Simulation summary

Co5Te6, (10-11) film, about 11 Å thick
functional: DFT-PBEsol
D(E) averaged from about 0.2 eV below to about 0.2 eV above EF: 0.850 states/eV per atom

NiZnAl4 [No. 141], (110) facet, 8.2 Å slab
functional: BEEF-vdW
D(E) averaged from about 0.2 eV below to about 0.2 eV above EF: 0.446 states/eV per atom

ScTi2Zn6 [No. 191], (10-10) facet, 6.4 Å slab
functional: rev-vdW-DF2
D(E) averaged from about 0.2 eV below to about 0.2 eV above EF: 1.190 states/eV per atom

D019 MoIr3, (0001) facet, 4.4 Å slab
functional: optB88-vdW
D(E) averaged from about 0.2 eV below to about 0.2 eV above EF: 1.109 states/eV per atom

ordered LaGa0.8Al0.2 [No. 123], (101) facet, 3.6 Å slab
functional: DFT-PBEsol
remark: doubtful
D(E) averaged from about 0.2 eV below to about 0.2 eV above EF: 1.353 states/eV per atom

Hf2TaNi [No. 123], (110) facet, 6.6 Å slab
functional: DFT (LDA)
D(E) averaged from about 0.2 eV below to about 0.2 eV above EF: 1.000 states/eV per atom

Rh5Pt [P4/mmm], (110) surface, 7.6 Å film
functional: MS0
D(E) averaged from about 0.2 eV below to about 0.2 eV above EF: 1.784 states/eV per atom

MnFe2Ge [No. 216], (110) facet, 6.0 Å slab
functional: DFT (LDA)
D(E) averaged from about 0.2 eV below to about 0.2 eV above EF: 1.051 states/eV per atom
spin polarisation in the vicinity of the Fermi level: -16.24 %
largest on-site spin moment: 2.964 μB

Mn2Al [No. 139]
functional: DFT-PBEsol
D(E) averaged from about 0.2 eV below to about 0.2 eV above EF: 0.838 states/eV per atom
average electron speed at the Fermi level: 2.264 10⁵ m/s

CaIrGaAl [No. 12], (001) facet, 14.2 Å slab
functional: OFR2
D(E) averaged from about 0.2 eV below to about 0.2 eV above EF: 0.449 states/eV per atom

Ti5Zn4Al [No. 123], (110) facet, 4.0 Å slab
functional: hybrid DFT (HSE06)
D(E) averaged from about 0.2 eV below to about 0.2 eV above EF: 0.372 states/eV per atom
spin polarisation in the vicinity of the Fermi level: -29.30 %
largest on-site spin moment: 1.180 μB

HfBiTe [No. 166]
functional: optB88-vdW
D(E) averaged from about 0.2 eV below to about 0.2 eV above EF: 0.462 states/eV per atom

Au4In2Sb [No. 166]
functional: hybrid DFT (HSE06)
D(E) averaged from about 0.2 eV below to about 0.2 eV above EF: 0.362 states/eV per atom

HfZr3CN3 [No. 99], (110) facet, 4.6 Å slab
functional: DFT (r2SCAN)
D(E) averaged from about 0.2 eV below to about 0.2 eV above EF: 0.414 states/eV per atom

Ni3CuAl2 [No. 65], (100) facet, 3.5 Å slab
functional: DFT-PBEsol
D(E) averaged from about 0.2 eV below to about 0.2 eV above EF: 0.775 states/eV per atom

Ba2Cu4Zn5 [No. 12], (100) facet, 10.2 Å slab
functional: rev-vdW-DF2
D(E) averaged from about 0.2 eV below to about 0.2 eV above EF: 0.448 states/eV per atom